Calculated properties

transition-state theory with Eckart tunneling on ωB97M-V//ωB97X-D3(BJ) predicts that CoCl$_2$ + SiCl$_3$ → CoCl + SiCl$_4$ (abstraction, gas phase) (remark: not checked against measurements; in ωB97M-V at 300 °C it's limited by collisions, so only an upper bound; overstated, as the saddle lies below the reactants) has a log10(k$_∞$/k$_{coll}$) at 100 °C of 0.0, a log10(k$_∞$/k$_{coll}$) at 200 °C of 0.0, a log10(k$_∞$/k$_{coll}$) at 300 °C of 0.0 and a log10(k$_∞$/k$_{coll}$) at 400 °C of 0.0. transition-state theory with Eckart tunneling on ωB97M-V//ωB97X-D3(BJ) gives the gas-phase oxidative addition Pt(CH3)2(cod) + SiH2Cl2 → Pt(SiH2Cl)(CH3)2(cod)Cl (cod: 1,5-cyclooctadiene) (remark: this method missed its lab check on rates; part of the path wasn't followed, so the barrier may be higher; may be far slower at low pressure) a log10(k$_∞$/k$_{coll}$) at 100 °C of -18.4, a log10(k$_∞$/k$_{coll}$) at 200 °C of -15.7, a log10(k$_∞$/k$_{coll}$) at 300 °C of -14.0 and a log10(k$_∞$/k$_{coll}$) at 400 °C of -12.8. transition-state theory with Eckart tunneling on ωB97M-V//ωB97X-D3(BJ) gives the gas-phase protolysis Ni(CH2CHCH2)Cp + HN(CH3)2 → Ni(N(CH3)2)Cp + CH3CHCH2 (remark: this method missed its lab check on rates; needs a change of spin, so may be far slower) a log10 of the fraction of collisions that react via the triplet pathway at 100 °C in the high-pressure limit of -16.0, a log10 of the fraction of collisions that react via the triplet pathway at 200 °C in the high-pressure limit of -13.6, a log10 of the fraction of collisions that react via the triplet pathway at 300 °C in the high-pressure limit of -12.0 and a log10 of the fraction of collisions that react via the triplet pathway at 400 °C in the high-pressure limit of -10.8. transition-state theory with Eckart tunneling on ωB97M-V//ωB97X-D3(BJ) gives the gas-phase proton-transfer reaction MoI$_4$ + H$_2$O$_2$ → Mo(OOH)I$_3$ + HI (remark: this method missed its lab check on rates) a log10(k$_∞$/k$_{coll}$) at 100 °C of -8.4, a log10(k$_∞$/k$_{coll}$) at 200 °C of -7.6, a log10(k$_∞$/k$_{coll}$) at 300 °C of -7.1 and a log10(k$_∞$/k$_{coll}$) at 400 °C of -6.7. transition-state theory with Eckart tunneling on ωB97M-V//ωB97X-D3(BJ) predicts that the gas-phase proton-transfer reaction IrCl(CO)$_3$ + H$_2$O$_2$ → Ir(OOH)(CO)$_3$ + HCl (remark: this method missed its lab check on rates) has a log10(k$_∞$/k$_{coll}$) at 100 °C of -13.7, a log10(k$_∞$/k$_{coll}$) at 200 °C of -12.0, a log10(k$_∞$/k$_{coll}$) at 300 °C of -10.9 and a log10(k$_∞$/k$_{coll}$) at 400 °C of -10.1. transition-state theory with Eckart tunneling on ωB97M-V//ωB97X-D3(BJ) gives the gas-phase reaction CoCp(CO)2 + Si(OCH3)(OSiH3)3 → Co(CH3O)(CO)2 + Si(OSiH3)3(cyclo[CHCHCHCHCH]) (second reactant: a molecular model of a methoxy group; surface modeled: silica) (remark: not checked against measurements; a lower saddle may exist; needs a change of spin, so may be far slower; another path, which needs no crossing of spins, may set the rate) a log10 of the fraction of collisions that react via the triplet pathway at 100 °C in the high-pressure limit of -29.2, a log10 of the fraction of collisions that react via the triplet pathway at 200 °C in the high-pressure limit of -23.5, a log10 of the fraction of collisions that react via the triplet pathway at 300 °C in the high-pressure limit of -20.6 and a log10 of the fraction of collisions that react via the triplet pathway at 400 °C in the high-pressure limit of -18.6. transition-state theory with Eckart tunneling on ωB97M-V//ωB97X-D3(BJ) gives the gas-phase reaction MoH2Cp2 + cyclo[NHSiH2NHSiH2] → MoH(cyclo[NSiH2NHSiH2])Cp2 + H2 (second reactant: a molecular model of a silazane ring of two Si; surface modeled: silicon nitride) (remark: not checked against measurements; a structure keeps a stray imaginary mode) a log10(k$_∞$/k$_{coll}$) at 100 °C of -38.4, a log10(k$_∞$/k$_{coll}$) at 200 °C of -31.5, a log10(k$_∞$/k$_{coll}$) at 300 °C of -27.0 and a log10(k$_∞$/k$_{coll}$) at 400 °C of -23.8. transition-state theory with Eckart tunneling on ωB97M-V//ωB97X-D3(BJ) predicts that the gas-phase ligand exchange NbH3Cp2 + AlCl3 → NbH3CpCl + AlCpCl2 (remark: not checked against measurements; the pair may be trapped as a complex) has a log10(k$_∞$/k$_{coll}$) at 100 °C of -16.6, a log10(k$_∞$/k$_{coll}$) at 200 °C of -14.0, a log10(k$_∞$/k$_{coll}$) at 300 °C of -12.5 and a log10(k$_∞$/k$_{coll}$) at 400 °C of -11.5. transition-state theory with Eckart tunneling on ωB97M-V//ωB97X-D3(BJ) predicts that the gas-phase proton-transfer reaction ReF$_6$ + HI → ReF$_5$I + HF (remark: this method missed its lab check on rates; strong spin-orbit coupling is left out) has a log10(k$_∞$/k$_{coll}$) at 100 °C of -20.1, a log10(k$_∞$/k$_{coll}$) at 200 °C of -16.7, a log10(k$_∞$/k$_{coll}$) at 300 °C of -14.4 and a log10(k$_∞$/k$_{coll}$) at 400 °C of -12.8. transition-state theory with Eckart tunneling on ωB97M-V//ωB97X-D3(BJ) predicts that the formation of Ta(CH$_2$)(CH$_3$)$_2$Cl$_2$ and HBr from Ta(CH$_3$)$_3$Cl$_2$ and a free Br atom via gas-phase abstraction (remark: not checked against measurements) has a log10(k$_∞$/k$_{coll}$) at 100 °C of -8.2, a log10(k$_∞$/k$_{coll}$) at 200 °C of -6.8, a log10(k$_∞$/k$_{coll}$) at 300 °C of -5.9 and a log10(k$_∞$/k$_{coll}$) at 400 °C of -5.2. transition-state theory with Eckart tunneling on ωB97M-V//ωB97X-D3(BJ) gives the protolytic cleavage of a ligand from TaI$_5$ by CH$_3$CH(CH$_3$)OH yielding Ta(CH$_3$CH(CH$_3$)O)I4 and HI in the gas phase (remark: this method missed its lab check on rates; overstated, as the saddle lies below the reactants) a log10(k$_∞$/k$_{coll}$) at 100 °C of -3.8, a log10(k$_∞$/k$_{coll}$) at 200 °C of -4.4, a log10(k$_∞$/k$_{coll}$) at 300 °C of -4.7 and a log10(k$_∞$/k$_{coll}$) at 400 °C of -4.9. transition-state theory with Eckart tunneling on ωB97M-V//ωB97X-D3(BJ) gives the gas-phase abstraction Ru(CH3)Cp(CO)2 + NH2 → Ru(CH2)Cp(CO)2 + NH3 (remark: not checked against measurements) a log10(k$_∞$/k$_{coll}$) at 100 °C of -6.3, a log10(k$_∞$/k$_{coll}$) at 200 °C of -5.9, a log10(k$_∞$/k$_{coll}$) at 300 °C of -5.6 and a log10(k$_∞$/k$_{coll}$) at 400 °C of -5.4. transition-state theory with Eckart tunneling on ωB97M-V//ωB97X-D3(BJ) predicts that the gas-phase ligand exchange WH2Cp2 + Al(N(CH3)2)3 → WH(N(CH3)2)Cp2 + AlH(N(CH3)2)2 (remark: not checked against measurements) has a log10(k$_∞$/k$_{coll}$) at 100 °C of -22.5, a log10(k$_∞$/k$_{coll}$) at 200 °C of -19.3, a log10(k$_∞$/k$_{coll}$) at 300 °C of -17.2 and a log10(k$_∞$/k$_{coll}$) at 400 °C of -15.7. transition-state theory with Eckart tunneling on ωB97M-V//ωB97X-D3(BJ) gives the gas-phase protolysis MoCl5 + HBr → MoBrCl4 + HCl (remark: this method missed its lab check on rates) a log10(k$_∞$/k$_{coll}$) at 100 °C of -7.7, a log10(k$_∞$/k$_{coll}$) at 200 °C of -6.9, a log10(k$_∞$/k$_{coll}$) at 300 °C of -6.4 and a log10(k$_∞$/k$_{coll}$) at 400 °C of -6.1. transition-state theory with Eckart tunneling on ωB97M-V//ωB97X-D3(BJ) gives the homogeneous gas reaction in which VOCl$_3$ and SiH$_2$I$_2$ swap ligands to yield VOCl$_2$I and SiH$_2$ClI (remark: not checked against measurements) a log10(k$_∞$/k$_{coll}$) at 100 °C of -19.8, a log10(k$_∞$/k$_{coll}$) at 200 °C of -16.9, a log10(k$_∞$/k$_{coll}$) at 300 °C of -15.0 and a log10(k$_∞$/k$_{coll}$) at 400 °C of -13.6. transition-state theory with Eckart tunneling on ωB97M-V//ωB97X-D3(BJ) gives the gas-phase abstraction Mo(PhEt)2 + CH3 → Mo(cyclo[C(CHCH3)CHCHCHCHCH])(PhEt) + CH4 (PhEt: ethylbenzene) (remark: not checked against measurements) a log10(k$_∞$/k$_{coll}$) at 100 °C of -9.0, a log10(k$_∞$/k$_{coll}$) at 200 °C of -8.1, a log10(k$_∞$/k$_{coll}$) at 300 °C of -7.4 and a log10(k$_∞$/k$_{coll}$) at 400 °C of -6.8.